DFT results

| Crystal | Symmetry | Method | Remark | K0 [GPa] |
|---|---|---|---|---|
| Ba2MgSeO6 | Fm-3m | DFT (PBEsol) | - | 128 |
| ordered Al0.5In0.5Se | Cm | DFT (PBEsol) | doubtful: it relaxed to a cell whose proportions differ from the given one's by over 8% | 51 |
| CaMgPCl | R-3m | rVV10 | - | 36 |
| Ti4InC2Se | P-6m2 | DFT (PBEsol) | - | 153 |
| LaCu4Pd | F-43m | hybrid DFT (HSE06) | - | 100 |
| CaPtNiSi2 | I-4m2 | hybrid DFT (HSE06) | - | 118 |
| Mg2Hg2Zn3Te7 | R3m | PET-OMat-S (machine-learned potential) | - | 37 |
| ScTi2Zn6 | P6/mmm | PET-OMat-S (machine-learned potential) | - | 91 |
| Y2PtAg | Amm2 | HSEsol | - | 90 |
| Ta3Ru | P4/mmm | DFT (r2SCAN) | - | 240 |
| LiGePSe | R3m | PET-OMat-S (machine-learned potential) | - | 38 |
| Cd4Mg2Se3STe2 | C2 | SevenNet-l3i5 (machine-learned potential) | - | 41 |